When the gas-phase reaction [Y(tBu)3]2 → 2 Y(tBu)3 is calculated with a collision-limit estimate on PBE0-D3(BJ) (remark: not checked against measurements), the upper bound on log10(k∞/s⁻¹) at 200 °C is 2.1, the upper bound on log10(k∞/s⁻¹) at 300 °C is 5.4 and the upper bound on log10(k∞/s⁻¹) at 400 °C is 7.8.
When H solute atom in the Σ9 (221)/[1-10] symmetric tilt GB of face-centred cubic Ir (Γ = 1/0.89 atoms/nm²) is calculated with DFT-r2SCAN (remark: only its sign was checked against measurements), the ΔW_sep per solute atom (Rice-Wang), solute at the most stable site of either fracture surface, negative for embrittlement is -0.82 eV and the ΔW_sep per unit area with the solute on its preferred fracture surface, at the most stable site is -0.15 J m-2.
When gaseous SiOF (name: fluorooxosilicon) is calculated with ωB97M-V//ωB97X-D3(BJ), the Si 3s weight in the hole orbital created by vertical ionization is 42 %, the O 2p weight in the hole orbital created by vertical ionization is 26 %, the Si 3p weight in the hole orbital created by vertical ionization is 18 %, the F 2p weight in the hole orbital created by vertical ionization is 8 %, the fraction of the vertically ionized orbital outside the occupied free-atom shells is 5 % and the rms radius of the hole orbital for vertical ionization is 1.5 angstrom.
When an isolated slab with 8 metal-atom layers built from bulk P42/nmc HfO2 in the (101) orientation (4 O removed from each face of the 45 Å² slab cell with 2 F added for each one, indexed using cell edges of 3.6, 3.6 and 5.2 Å) is calculated with r2SCAN+rVV10 (remark: not checked against measurements), the total energy of the corresponding bulk phase relative to the bulk m-phase (P21/c) is 127.8 meV per cation.
When the boron interstitial (B_i) in anatase titania (I4_1/amd, #141) (most stable configuration on the diffusion path) is calculated with DFT-HSE06 (remark: not checked against measurements), the lowest principal value of the elastic dipole tensor for q = +3, EF = E_VBM (positive = expansive) is 9.6 eV, the middle principal elastic dipole moment at charge +3, Fermi level at VBM (sign convention: positive expands the crystal) is 11.3 eV and the largest eigenvalue of the defect force-dipole tensor at charge +3, with the Fermi level at the valence band edge (positive when the defect expands the lattice) is 11.9 eV.
When a Zn atom (bonded to 4 O; 3.67 Å from the defect) at interstitial H (charge -1; as H on metal; nearest metals Zn at 1.6 Å, In at 2.1 Å, Zn at 2.5 Å, Ga at 2.5 Å and Zn at 3.2 Å) in amorphous 2:1:2 indium-gallium-zinc oxide is calculated with DFT-r2SCAN (remark: such values missed their lab check; a learned potential made the glass; usually not the lowest form at this charge; includes a lasting rearrangement of the glass), the QCC C_Q for Zn-67 is 24.3 MHz and the asymmetry parameter η of the electric field gradient tensor is 0.32.
We ran DFT-PBEsol on Co substituting for Ru at the Σ5 (310)[001] symmetric tilt grain boundary in CsCl-type RuAl (one solute atom per 0.84 nm²) (remark: not checked against measurements; the host has moments that may be an artifact) and found that its ΔW_sep per solute atom (Rice-Wang), solute at the most stable site of either fracture surface, negative for embrittlement is -0.54 eV.
We ran RPBE on rescaled r2SCAN geometries on the Al_Ru–Al_Ru defect pair in ruthenium metal (P6_3/mmc, #194) (cell with 96 lattice sites, actual separation 2.74 Å, nominal site separation 2.65 Å, 4 mutual host neighbours) (remark: the same calculation in r2SCAN missed its lab check on indium's pairs in Cu and Ag; the interaction reaches far, so further shells and periodic images may matter) and found that its binding energy (positive for attraction) is 0.056 eV.
We ran DFT-HSE06 on wurtzite Al0.83Sc0.17N doped with 2.08% Lu on the cation sites (relaxed lattice parameters and positions (zero stress), one Al39Sc8LuN48 SQS, no configurational averaging) (remark: not checked against measurements) and found that its a lattice parameter is 3.192 angstrom and its lattice constant c is 5.015 angstrom.
We ran ωB97M(2)//PBE0-D3(BJ) on the gas-phase reaction Al(CH3CH(CH2)CH3)2Cp → Al(CH3CH(CH2)CH3)(CH3CHCH2)Cp + CH3 (remark: not checked against measurements) and found that its enthalpy of reaction at 298 K is 342.6 kJ/mol.
We ran transition-state theory on r2SCAN+rVV10 on Mo(C6H6)2 adsorbed on a full inhibitor layer of bis(dimethylamino)dimethylsilane (bound by SiMe2(NMe2)2 → SiC6H17N2* + ½ H2; 2.0 per nm²), less one molecule per cell, on Mo(110) (clean surface) (1.54 nm² periodic slab model) (remark: not checked against measurements; a structure isn't fully relaxed; its electronic state is in doubt; the inhibitors move aside, over an unknown barrier; with estimated vibrations) and found that its Ea(molecular desorption, 250 °C) in the Arrhenius rate law is 2.85 eV, its log₁₀ of the Arrhenius prefactor for desorption of the intact molecule, in s⁻¹, at 250 °C is 17.8, its log10 of the rate coefficient for molecular desorption in s⁻¹ at 150 °C is -16.2, its log10 of the rate coefficient for molecular desorption in s⁻¹ at 250 °C is -9.6 and its log10 of the rate coefficient for molecular desorption in s⁻¹ at 350 °C is -5.3.
We ran scalar-relativistic r2SCAN on a two-atom system of uncharged Se and Ba in free space (in the lowest electronic state located) and found that its energy of the next electron configuration found above the lowest at 0.5 Å separation is 0.15 eV, its energy of the next electron configuration found above the lowest at 0.7 Å separation is 0.06 eV, its energy of the next electron configuration found above the lowest at 0.8 Å separation is 0.72 eV, its energy of the next electron configuration found above the lowest at 0.9 Å separation is 0.70 eV, its energy of the next electron configuration found above the lowest at 1 Å separation is 0.65 eV and its energy of the next electron configuration found above the lowest at 1.1 Å separation is 0.59 eV.
We ran HSE06 (partly with r2SCAN force constants) + T-matrix and Boltzmann transport on Ru on Al's site in wurtzite AlN (P63mc) (charge +1, no free-carrier scattering, 1e20 defects/cm³) (remark: the same calculation in r2SCAN missed its lab check on dopants that give free carriers; the defect's scattering is probably a little low; from a small supercell, whose images affect the defect strongly) and found that its mean defect scattering rate of 2 THz phonons is 4.4 ns⁻¹, its mean defect scattering rate of 3 THz phonons is 240 ns⁻¹, its mean defect scattering rate of 4 THz phonons is 180 ns⁻¹, its mean defect scattering rate of 6 THz phonons is 93 ns⁻¹, its mean defect scattering rate of 8 THz phonons is 82 ns⁻¹ and its mean defect scattering rate of 12 THz phonons is 84 ns⁻¹.
When gaseous InMe2(nBu)⁺ (doublet, cation of: butyldimethylindium) is calculated with ωB97X-D3(BJ), the zero-point energy correction is 5.247 eV.
When the displacement of one H2O from [In(H2PO4)(H2O)5]²⁺(aq) by H2PO4⁻(aq) to form [In(H2PO4)2(H2O)4]⁺(aq) (ligand, in any protonation state: phosphate) is calculated with ωB97M-V/C-PCM//B3LYP-D4 with no outer waters (remark: the same calculation in ωB97M-V/SMD missed its lab check), the log₁₀ K_bind (25 °C) is 15.0.
We ran DFT-HSE06 on interstitial H in amorphous In-Zn-O with an In/Zn atomic ratio of 1/3 (mean over 3 sites with 1 In + 1 Zn around the site, Fermi level at the conduction band minimum, against ½H2) (remark: a learned potential made the glass; not checked against measurements; some of its traps are shallow in r2SCAN, and may ionise in a larger cell) and found that its E_f (q = -1, hydride only at q = -1) is 1.34 eV.